First-principles data

crystal; symmetry; theory; result
Cs2PoOF4; Cmcm; r2SCAN shifted to the HSE06 gap; "RI at 589 nm (along a) 1.62; index of refraction for b-polarized light (589 nm) 1.66; refractive index nc at 589 nm 1.61"
KMnAs; P4/nmm; r2SCAN+rVV10; "⟨V_Bader⟩(K) 22.3 Å³; ⟨V_Bader⟩(Mn) 14.7 Å³; ⟨V_Bader⟩(As) 35.6 Å³"
intermetallic LaCr2Al20; Fd-3m; r²SCAN; "optical absorption per unit volume of a small spherical particle in water between 400 and 700 nm 11 μm²/μm³; optical absorption per unit volume of a small spherical particle in water between 700 and 1350 nm 2.3 μm²/μm³"
intermetallic TiNbMn; Imma; r²SCAN; "m(Ti) -0.88 μ_B; m(Nb) -0.40 μ_B; m(Mn) 2.37 μ_B"
NaPbCu2Cl6 (sodium lead copper chloride); P1; r2SCAN+U+rVV10; "partial DOS of Pb 6s states at EF per eV and Pb atom 0.001; partial DOS of Pb 6p states at EF per eV and Pb atom 0.004; partial DOS of Cu 3d states at EF per eV and Cu atom 0.38; partial DOS of Cl 3p states at EF per eV and Cl atom 0.083"
Mg8InGa2; C2/m; r²SCAN; bulk elastic modulus 45 GPa
intermetallic Ca4ZnIn; C2/c; r²SCAN; "⟨V_Bader⟩(Ca) 19.2 Å³; ⟨V_Bader⟩(Zn) 42.5 Å³; ⟨V_Bader⟩(In) 70.8 Å³"
C9H11ClN2O; P-1; r2SCAN+rVV10; electron effective mass m* 11.00 mₑ